Simulation summary

Calculations on gaseous Zr(OMe)4(OMe2) (name: (dimethyl ether)tetramethoxozirconium) with binary-encounter-Bethe (BEB) theory on G0W0 levels//ωB97X-D3(BJ) (remark: not checked against measurements) yield a total ionisation cross section σ_ion for 70 eV electrons of 33.0 Å², a total ionisation cross section σ_ion for 100 eV electrons of 32.8 Å², a total ionisation cross section σ_ion for 200 eV electrons of 26.7 Å², a total ionisation cross section σ_ion for 500 eV electrons of 16.1 Å² and a total ionisation cross section σ_ion for 1000 eV electrons of 9.81 Å².
Calculations on gaseous GaMeI2 (name: diiodo(methyl)gallium) with binary-encounter-Bethe (BEB) theory on G0W0 levels//ωB97X-D3(BJ) (remark: not checked against measurements) yield a total ionisation cross section σ_ion for 70 eV electrons of 17.0 Å², a total ionisation cross section σ_ion for 100 eV electrons of 15.8 Å², a total ionisation cross section σ_ion for 200 eV electrons of 11.9 Å², a total ionisation cross section σ_ion for 500 eV electrons of 6.87 Å² and a total ionisation cross section σ_ion for 1000 eV electrons of 4.18 Å².